First-principles data

1. ScInCS [P3m1]: LDA enthalpy of formation -0.35 eV atom⁻¹
2. Cd2ZnO3 [Immm]: PBE enthalpy of formation -1.07 eV atom⁻¹
3. Hf2V [P-6m2]: r²SCAN (remark: doubtful: it includes the strain energy of another functional's geometry) enthalpy of formation 0.22 eV atom⁻¹
4. Rh2Sb [Fm-3m]: vdW-DF-cx enthalpy of formation -0.09 eV atom⁻¹
5. NaLiBi2O6 [R3]: r²SCAN (remark: doubtful: it includes the strain energy of another functional's geometry) enthalpy of formation -1.30 eV atom⁻¹
6. ordered InP0.6As0.2Sb0.2 [R3m]: LDA (remark: doubtful: it includes the strain energy of another functional's geometry) enthalpy of formation -0.14 eV atom⁻¹
7. In3SbP2 [Cc]: PBE enthalpy of formation -0.17 eV atom⁻¹
8. TiTaCo3Al3 [Pmm2]: PBEsol enthalpy of formation -0.22 eV atom⁻¹
9. SrCaSn2O6 [P4/mmm]: PBE enthalpy of formation -2.10 eV atom⁻¹
10. LuNiGe [Pnma]: PBE enthalpy of formation -0.81 eV atom⁻¹
11. ordered Sn0.2Si0.8C [R3m]: PET-MAD-S 1.6 (machine-learned potential) enthalpy of formation -0.01 eV atom⁻¹
12. ordered Sn0.3125Ge0.6875 [P3m1]: WC (remark: doubtful: it includes the strain energy of another functional's geometry) enthalpy of formation 0.06 eV atom⁻¹